DFT results

substitutional B at the Ti site 4.7 Å below the Si-terminated C54-TiSi2(111) surface, axes a < b < c, B relaxes off the site by r2SCAN+rVV10 on rescaled rev-vdW-DF2 geometries (remark: the same calculation in rev-vdW-DF2 missed its lab check on pure metals; the clean surface is partly reconstructed; metastable, as the impurity lies lower away from the site) → substitution energy (B taken from gaseous BH3 minus 3/2 H2, Ti returned to solid Ti) 4.08 eV
substitutional Cu at the Si site 5.0 Å below the Ni/Si-terminated NiSi(010) surface, axes b < a < c by RPBE on rescaled rev-vdW-DF2 geometries (remark: the same calculation in rev-vdW-DF2 missed its lab check on pure metals) → substitution energy (Cu taken from solid Cu, Si returned to solid Si) 1.18 eV
single Pt-for-Mo substitution in the uppermost atomic plane of Mo(100) by RPBE on rescaled rev-vdW-DF2 geometries (remark: the same calculation in rev-vdW-DF2 missed its lab check on pure metals) → substitution energy (Pt taken from solid Pt, Mo returned to solid Mo) -1.64 eV, segregation energy (from the like site 4.6 Å deep, negative if this site is favored) -1.83 eV
single C_Rh defect on a site 4.5 Å under the stepped (211) surface of Rh, C relaxes off the site by BEEF-vdW on rescaled rev-vdW-DF2 geometries (remark: the same calculation in rev-vdW-DF2 missed its lab check on pure metals) → substitution energy (C taken from gaseous CH4 minus 2 H2, Rh returned to solid Rh) 3.46 eV
one platinum atom replacing silicon 2.1 Å into CsCl-type RuSi from the (110) facet terminated by ruthenium and silicon by rev-vdW-DF2 (remark: this method missed its lab check on pure metals) → substitution energy (Pt taken from solid Pt, Si returned to solid Si) 2.24 eV, segregation energy (from the like site 4.2 Å deep, negative if this site is favored) -0.27 eV
substitutional Ag at the Rh site 0.2 Å below the Al/Rh-terminated RhAl(110) surface by RPBE on rescaled rev-vdW-DF2 geometries (remark: the same calculation in rev-vdW-DF2 missed its lab check on pure metals) → substitution energy (Ag taken from solid Ag, Rh returned to solid Rh) 1.10 eV, segregation energy (from the like site 4.3 Å deep, negative if this site is favored) -1.43 eV
Si in place of one Mo atom 4.6 Å below the Si-terminated hexagonal MoSi2(10-11) surface by BEEF-vdW on rescaled rev-vdW-DF2 geometries (remark: the same calculation in rev-vdW-DF2 missed its lab check on pure metals) → substitution energy (Si taken from solid Si, Mo returned to solid Mo) 4.25 eV
In at an W site in a-WN, mean over sites by RPBE on r2SCAN geometries (remark: not checked against measurements; a learned potential made the glass) → substitution energy (against bulk In and bulk W) 2.20 eV
S in place of one Sc atom 0.2 Å below the Al/Sc-terminated Al3Sc(111) surface, S relaxes off the site by r2SCAN+rVV10 on rescaled rev-vdW-DF2 geometries (remark: the same calculation in rev-vdW-DF2 missed its lab check on pure metals) → substitution energy (S taken from gaseous H2S minus H2, Sc returned to solid Sc) 0.80 eV, segregation energy (from the like site 4.9 Å deep, negative if this site is favored) -2.00 eV
Mo substituting for one W atom at a depth of 5.1 Å in Si-terminated tetragonal WSi2(112) by rev-vdW-DF2 (remark: this method missed its lab check on pure metals) → substitution energy (Mo taken from solid Mo, W returned to solid W) -0.47 eV
F substituting for one Ru atom 2.3 Å beneath the stepped Ru(101̄5) surface by rev-vdW-DF2 (remark: this method missed its lab check on pure metals; metastable, as the impurity lies over 1 eV lower away from the site) → substitution energy (F taken from gaseous HF minus ½ H2, Ru returned to solid Ru) 3.93 eV, segregation energy (from the like site 3.9 Å deep, negative if this site is favored) -0.50 eV
single Zn_Ir defect on a site 4.6 Å under the stepped (211) surface of Ir by r2SCAN+rVV10 on rescaled rev-vdW-DF2 geometries (remark: the same calculation in rev-vdW-DF2 missed its lab check on pure metals) → substitution energy (Zn taken from solid Zn, Ir returned to solid Ir) -0.04 eV
Ta in place of one Si atom in the top plane of the Si-terminated NbSi2(10-12) surface by RPBE on rescaled rev-vdW-DF2 geometries (remark: the same calculation in rev-vdW-DF2 missed its lab check on pure metals) → substitution energy (Ta taken from solid Ta, Si returned to solid Si) 2.12 eV, segregation energy (from the like site 4.1 Å deep, negative if this site is favored) 0.35 eV
substitutional Cl at the Al site 4.1 Å below the Al/Co-terminated CoAl(110) surface by rev-vdW-DF2 (remark: this method missed its lab check on pure metals) → substitution energy (Cl taken from gaseous HCl minus ½ H2, Al returned to solid Al) 5.29 eV
substitutional Pt at the Co site 3.0 Å below the Co/Si-terminated CoSi(100) surface by BEEF-vdW on rescaled rev-vdW-DF2 geometries (remark: the same calculation in rev-vdW-DF2 missed its lab check on pure metals; the clean slab may be magnetic) → substitution energy (Pt taken from solid Pt, Co returned to ferromagnetic solid Co) 0.55 eV
substitutional In at a top-layer Al site of the Al-terminated θ-CuAl2(001) surface by RPBE on rescaled rev-vdW-DF2 geometries (remark: the same calculation in rev-vdW-DF2 missed its lab check on pure metals) → substitution energy (In taken from gaseous InH3 minus 3/2 H2, Al returned to solid Al) -1.83 eV, segregation energy (from the like site 4.7 Å deep, negative if this site is favored) -0.83 eV
Ge_Zr in ZrSi2(021) (Si-terminated, site depth 4.6 Å), axes c < a < b by RPBE on rescaled rev-vdW-DF2 geometries (remark: the same calculation in rev-vdW-DF2 missed its lab check on pure metals; metastable, as a structure with a displaced host atom lies lower) → substitution energy (Ge taken from solid Ge, Zr returned to solid Zr) 4.43 eV
Ga_Pt in PtSi(011) (Si-terminated, site depth 4.0 Å), axes b < a < c by RPBE on rescaled rev-vdW-DF2 geometries (remark: the same calculation in rev-vdW-DF2 missed its lab check on pure metals) → substitution energy (Ga taken from gaseous GaH3 minus 3/2 H2, Pt returned to solid Pt) 1.38 eV
B in place of one Rh atom 3.3 Å below the Si-terminated MnP-type RhSi(011) surface, axes b < a < c, B relaxes off the site by BEEF-vdW on rescaled rev-vdW-DF2 geometries (remark: the same calculation in rev-vdW-DF2 missed its lab check on pure metals) → substitution energy (B taken from gaseous BH3 minus 3/2 H2, Rh returned to solid Rh) 2.66 eV
substitutional B at a top-layer Ni site of the Ni-terminated δ-Ni2Si(100) surface, axes b < a < c by r2SCAN+rVV10 on rescaled rev-vdW-DF2 geometries (remark: the same calculation in rev-vdW-DF2 missed its lab check on pure metals; the clean slab may be magnetic) → substitution energy (B taken from gaseous BH3 minus 3/2 H2, Ni returned to ferromagnetic solid Ni) -0.34 eV
O_Ru in RuAl(100) (Al-terminated, site depth 4.3 Å), O relaxes off the site by BEEF-vdW on rescaled rev-vdW-DF2 geometries (remark: the same calculation in rev-vdW-DF2 missed its lab check on pure metals) → substitution energy (O taken from gaseous H2O minus H2, Ru returned to solid Ru) 2.39 eV
F in place of one Sc atom 2.6 Å below the Sc-terminated ScSi(010) surface, axes c < a < b, F relaxes off the site by BEEF-vdW on rescaled rev-vdW-DF2 geometries (remark: the same calculation in rev-vdW-DF2 missed its lab check on pure metals) → substitution energy (F taken from gaseous HF minus ½ H2, Sc returned to solid Sc) 2.36 eV, segregation energy (from the like site 4.8 Å deep, negative if this site is favored) -0.09 eV
single Mg dopant replacing a host atom 2.3 Å under the Pt(111) surface by r2SCAN+rVV10 on rescaled rev-vdW-DF2 geometries (remark: the same calculation in rev-vdW-DF2 missed its lab check on pure metals) → substitution energy (Mg taken from solid Mg, Pt returned to solid Pt) -2.92 eV, segregation energy (from the like site 4.6 Å deep, negative if this site is favored) -0.24 eV
Ti substituting for one Si atom at a depth of 2.6 Å in Si/Ti-terminated Ti5Si3(0001) by rev-vdW-DF2 (remark: this method missed its lab check on pure metals) → substitution energy (Ti taken from solid Ti, Si returned to solid Si) 2.68 eV, segregation energy (from the like site 5.1 Å deep, negative if this site is favored) -0.32 eV
Si/Ti-terminated TiSi(210) with one outermost Si atom replaced by C, axes b < c < a by rev-vdW-DF2 (remark: this method missed its lab check on pure metals) → substitution energy (C taken from gaseous CH4 minus 2 H2, Si returned to solid Si) 2.38 eV, segregation energy (from the like site 5.0 Å deep, negative if this site is favored) -0.44 eV
single Cl-for-Pd substitution in the uppermost atomic plane of Pd(111), Cl relaxes off the site by rev-vdW-DF2 (remark: this method missed its lab check on pure metals) → substitution energy (Cl taken from gaseous HCl minus ½ H2, Pd returned to solid Pd) -0.12 eV, segregation energy (from the like site 4.5 Å deep, negative if this site is favored) -2.17 eV
Mo_Ta in TaSi2(10-12) (Si-terminated, site depth 0.8 Å) by RPBE on rescaled rev-vdW-DF2 geometries (remark: the same calculation in rev-vdW-DF2 missed its lab check on pure metals) → substitution energy (Mo taken from solid Mo, Ta returned to solid Ta) -0.08 eV, segregation energy (from the like site 4.2 Å deep, negative if this site is favored) -0.23 eV
W in place of one Cu atom 2.5 Å below the Cu(110) surface by BEEF-vdW on rescaled rev-vdW-DF2 geometries (remark: the same calculation in rev-vdW-DF2 missed its lab check on pure metals) → substitution energy (W taken from solid W, Cu returned to solid Cu) 2.14 eV, segregation energy (from the like site 3.7 Å deep, negative if this site is favored) -0.02 eV
substitutional H at the Ir site 0.3 Å below the Al/Ir-terminated IrAl(110) surface, H sits at the side of the vacancy, whose formation is included by BEEF-vdW on rescaled rev-vdW-DF2 geometries (remark: the same calculation in rev-vdW-DF2 missed its lab check on pure metals) → substitution energy (H taken from gaseous ½ H2, Ir returned to solid Ir) 1.10 eV, segregation energy (from the like site 4.4 Å deep, negative if this site is favored) -1.11 eV
Cl in place of one Si atom 3.0 Å below the Si-terminated NiSi2(111) surface by BEEF-vdW on rescaled rev-vdW-DF2 geometries (remark: the same calculation in rev-vdW-DF2 missed its lab check on pure metals) → substitution energy (Cl taken from gaseous HCl minus ½ H2, Si returned to solid Si) 3.00 eV, segregation energy (from the like site 4.6 Å deep, negative if this site is favored) -0.13 eV
Ti in place of one Ni atom in the top plane of the ferromagnetic Ni(100) surface by r2SCAN+rVV10 on rescaled rev-vdW-DF2 geometries (remark: the same calculation in rev-vdW-DF2 missed its lab check on pure metals) → substitution energy (Ti taken from solid Ti, Ni returned to ferromagnetic solid Ni) -1.38 eV, segregation energy (from the like site 5.2 Å deep, negative if this site is favored) -0.12 eV
Hf occupying a single Al vacancy 2.7 Å below the γ-TiAl(110) surface with Al termination, indices of the four-atom cell by BEEF-vdW on rescaled rev-vdW-DF2 geometries (remark: the same calculation in rev-vdW-DF2 missed its lab check on pure metals) → substitution energy (Hf taken from solid Hf, Al returned to solid Al) 1.46 eV, segregation energy (from the like site 5.5 Å deep, negative if this site is favored) 0.02 eV